{"formula": "amorphous Ga-Zn oxide (Ga:Zn = 1:1)", "case": "Zn atom (bonded to 4 O; 2.59 Å from the defect) at an O vacancy holding two H (charge +2; as one H on metal and a hydroxyl; the missing O was bonded to 2 Ga and 1 Zn; nearest metals Ga at 1.8 Å, Zn at 2.2 Å, Ga at 2.9 Å, Zn at 3.1 Å and Ga at 3.2 Å)", "xc": "r2SCAN", "remark": "such values missed their lab check; a learned potential made the glass", "QCC C_Q for Zn-67 [MHz]": -17.7, "EFG asymmetry parameter η": 0.86}
{"formula": "α-cristobalite SiO2(101) with 4.9 single silanols per nm²", "case": "band of the Si-O stretch of OH bonded to Hf and Si (one mode per cell) at the reacting site after the step O-HfBr3* + NH3 → O-HfBr2(NH2)* + HBr (earlier: HfBr4 binds at O-H and loses Br as HBr), 1.6 nm² cell", "xc": "HSE06-D3(BJ)", "remark": "the product may have lower forms", "average interatomic distance in the bonds that stretch [Å]": 1.669}
{"formula": "atomic C adsorbed on Ru/Si-terminated CsCl-type RuSi(110) precovered with 12.3 Si per nm²", "case": "slab cell with a surface area of 0.97 nm²", "xc": "rev-vdW-DF2", "remark": "this method missed its lab check on clean surfaces", "E_form using CH4 gas and H2 gas as references [eV]": 1.97, "adsorption energy difference from the bare surface (positive if weaker) [eV]": -0.22}
{"formula": "amorphous phase of In-Ga-Zn-O with 1:1:4 cation stoichiometry", "case": "O atom (bonded to 1 In, 1 Ga and 1 Zn; 3.37 Å from the defect) at an O vacancy (charge +2; the missing O was bonded to 4 Zn; nearest metals Zn at 1.9 Å, Zn at 2.0 Å, Zn at 2.2 Å, Zn at 2.5 Å and Zn at 3.4 Å)", "xc": "LAK on r2SCAN geometries", "remark": "such values missed their lab check; a learned potential made the glass; includes a lasting rearrangement of the glass", "¹⁷O QCC (C_Q) [MHz]": 5.48}
{"formula": "B3 AlAs", "case": "Al-on-As antisite defect, spin state with total moment 2 μB for defect charge 0 and 1 μB for defect charge -1", "xc": "DD-r2SCAN", "remark": "such values missed their lab check", "vertical emission energy for radiative capture of an electron by the defect in charge state 0 [eV]": 0.77, "vertical photoionization energy for electron emission from charge state -1 [eV]": 1.38, "photon energy of vertical emission on hole capture at charge -1, if radiative [eV]": 0.97, "E_opt (vertical), hole photoionization to the valence band from charge 0 [eV]": 1.58}
{"formula": "an O vacancy in amorphous In-Ga-Mg oxide (In:Ga:Mg = 1:1:1)", "case": "mean over 4 sites with 1 In + 2 Ga + 1 Mg around the O site, Fermi level at the conduction band minimum, against ½O2", "xc": "HSE06", "remark": "a learned potential made the glass; not checked against measurements; at some sites another trap is over 1 eV lower", "formation energy of the defect in the 0 charge state [eV]": 3.92}
{"formula": "HfZrO4", "sg": "Pc", "case": "La on Hf's site next to Si on Hf's site, polar orthorhombic phase, Hf and Zr in alternate (001) planes, charge 0, spin 1/2, about C1 symmetry, nucleus: O with 1 Si at 1.69 Å, 1 Zr at 2.26 Å and 1 La at 2.61 Å, 2.09 Å from the atom with the most spin", "xc": "HSE06", "remark": "a lower, rearranged state exists", "¹⁷O principal hyperfine coupling constant (smallest in magnitude) [MHz]": -33.4, "intermediate-magnitude principal value of the ¹⁷O hyperfine tensor [MHz]": -33.6, "oxygen-17 hyperfine interaction tensor eigenvalue farthest from zero [MHz]": -187, "core-polarisation term of the isotropic ¹⁷O HFCC [MHz]": 43.0}
{"formula": "amorphous Ga-Zn oxide (Ga:Zn = 1:5)", "case": "Zn atom (bonded to 4 O; 3.19 Å from the defect) at interstitial H (charge -1; as H on metal; nearest metals Zn at 1.7 Å, Zn at 1.7 Å, Ga at 2.9 Å, Zn at 3.2 Å and Zn at 3.2 Å)", "xc": "r2SCAN", "remark": "not checked against measurements; a learned potential made the glass; usually not the lowest form at this charge; without the cell's charged background, about 0.2 eV higher per unit of positive charge; with the core hole its sign may differ", "initial-state Zn 1s binding energy relative to the average for zinc in the defect-free film [eV]": -0.54, "Zn 1s binding energy shift in the initial-state approximation, relative to the same atom without the defect [eV]": -0.17}
{"formula": "Al–N bond cleavage in AlF2(H2O)-NHAl(OH)2(H2O) (a cluster model of AlN) by HF2⁻ in aqueous solution", "case": "3 added explicit waters, c(etchant) = 1 mol/L, via initial addition of the new group to the metal", "xc": "LC-ωPBE-D3(BJ)/SMD//B3LYP-D4", "remark": "this method missed its lab check; the metal has fewer neighbors than in many solids, so may react far more easily than its film; the metal may hold too few waters; ωB97M-V's barriers on metals are below measured ones; forms with a further bridge, which can be much lower, were left out", "Gibbs free energy barrier at 25 °C (largest rise from the reactants or any preceding minimum) [kJ mol⁻¹]": 37.6, "per-bond log10 TST rate (rate in s⁻¹) for 1 M etchant at T = 25 °C": 6.2}
{"formula": "Si(100)-(2×1), with one H on each dimer atom", "case": "reaction Si-H* + GaMe3 → Si-Me* + GaHMe2 (ligand's swap with surface hydrogen), 1.18 nm² cell", "xc": "r2SCAN+rVV10", "final-state Si–C bond length (new bond) [Å]": 1.90}
{"formula": "2H-AlN", "case": "pair made of a Ca substitutional on Al and a Ge substitutional on Al, charge -1, spin 1/2, about C1 symmetry, nucleus: Al with 4 N at 1.81 to 1.92 Å, 3.28 Å from the atom with the most spin", "xc": "HSE06", "remark": "this charge is never the stable one; the isotropic part lacks core polarization", "smallest-magnitude principal component of A(²⁷Al) [MHz]": 13.7, "intermediate-magnitude principal component of A(²⁷Al) [MHz]": 14.1, "principal ²⁷Al hyperfine coupling of largest magnitude [MHz]": 18.8}
{"formula": "corundum (Al2O3)", "case": "pair made of a Mg substitutional on Al and a Mg substitutional on Al, global-minimum configuration found for each charge state", "xc": "HSE06", "remark": "not checked against measurements", "ΔV_rel (q = -1, EF = EV) [Å³]": 10.0, "defect relaxation volume in charge state -1 at EF = E_CBM [Å³]": 1.8}
{"formula": "gaseous InBr3(C2H4)⁻", "case": "doublet, in loosely held pieces, anion of: tribromo(ethylene)indium", "xc": "ωB97X-D3(BJ)", "ZPE [eV]": 1.471}
{"formula": "amorphous LaAlO3", "case": "reaction Al-O + H2O → Al-OH + H-O of one molecule with one Al-O bond, at one 1.75 Å bond picked as typical, with the attacked Al bonded to 4 O, and the leaving O to 2 Al and 2 La at angles of 85°, 121° and 126° to the bond", "xc": "r2SCAN on r2SCAN+rVV10 geometries", "remark": "barely checked against measurements; a learned potential made the glass; other bonds change too; probably about 0.2 eV too low, to judge by coupled cluster on molecules; the search is unsure in glasses with a metal; includes the molecule's move from another atom, where it may react more easily", "activation energy relative to the molecule's lowest-energy state next to the bond [eV]": 0.67}
{"formula": "otherwise clean InAs(001)-β2(2×4)", "case": "reaction Cl* → Cl(g) (desorption of a radical) at a surface As atom, a neighbouring As bears nothing, the dimer is a top one, 2.96 nm² cell", "xc": "rev-vdW-DF2//r2SCAN+rVV10", "remark": "not checked against measurements", "desorption energy [eV]": 2.12}
{"formula": "monolayer ZrS2 on a polar monolayer of CuGaP2Se6", "case": "√3×√3 on 1×1 cells, rotated by 30°, the polar layer strained to fit, the polar layer's dipole away from ZrS2, which lies on its side without the Cu", "xc": "r2SCAN+rVV10", "remark": "not checked against measurements", "VBO (ZrS2 − polar layer) [eV]": -0.730, "ZrS2 VB edge position relative to E_vac below the polar layer [eV]": -6.387, "CBO (ZrS2 CBM minus polar-layer CBM) [eV]": -0.380, "conduction band minimum of ZrS2 relative to the vacuum level below the polar layer [eV]": -4.848}